Computed values

Crystal	Space group	System	lab value	Functional	Remark	Formation enthalpy [eV atom⁻¹]
HfSiC₂	P6₃mc	-	-	DFT (PBE)	-	-0.1
Re₂SSe₃	-	ultrathin sheet	-	PET-OMAD-S (machine-learned potential)	-	-0.3
TiHfSr₂O₆	Amm2	space group Cm before optimization	-	DFT (PBEsol)	-	-3.3
AlGaO₃	Cm	-	-	MACE-MPA-0+D3(BJ) (machine-learned potential)	-	-2.6
Al₂Ni₈CoTa	P4/mmm	-	-	DFT (PBE)	-	-0.4
ZnCaF₄	I4₁/a	-	-	DFT (PBE)	-	-3.1
Hf₂CaBaO₆	Pmm2	-	-	r2SCAN meta-GGA	-	-3.7
LiNa2CuS2	P-6m2	-	-	PET-OMat-S (machine-learned potential)	-	-0.9
titania	P4₂/nmc	-	TiO2 (phase not stated): formation enthalpy -224.6 kcal/mol	DFT (PBE)	-	-2.9
AgCdVO4	Pnma	-	-	PBE+U	-	-1.7
Ti₃ZrSi₄	Pmm2	-	-	PET-OMat-S (machine-learned potential)	-	-0.5
GaCuSi	P-43m	-	-	revPBE	doubtful: it includes the strain energy of another functional's geometry	0.1
MnP-type nickel monosilicide	-	-	formation enthalpy -20.6 kcal/mol (298 K)	DFT-LDA	-	-0.5
In₃Sc₄N₇	R-3m	R-3m atomic arrangement with 29% mixed pairs	-	DFT (PBEsol)	-	-1.3
LuTaO4	P-4m2	-	-	WC	-	-3.3
HgCaMg₂Se₄	R3m	-	-	r2SCAN meta-GGA	doubtful: it includes the strain energy of another functional's geometry	-1.3
PbCaSb4O12	P-31m	-	-	r2SCAN meta-GGA	doubtful: it includes the strain energy of another functional's geometry	-1.9
CsRbNaScF6	P4/nmm	-	-	rev-vdW-DF2	-	-3.4
TiLa₃O₆	Pm	-	-	MACE-MPA-0 (machine-learned potential)	-	-3.4
Ni12Sn3Sb	Pmm2	-	-	DFT (PBEsol)	-	-0.2
Ti₄CaSrPb₂O₁₂	I4/mmm	-	-	DFT (PBE)	doubtful: it includes the strain energy of another functional's geometry	-2.7
PbZnTe2	R3m	-	-	DFT (PBEsol)	-	-0.2
Cd₄SSeTe₂	Pm	-	-	r2SCAN+rVV10	-	-0.5
layered hexagonal scandium mononitride	-	initial space group P63/mmc	ScN (Fm-3m): formation enthalpy -68 kcal/mol (298 K)	DFT (PBE)	-	-1.8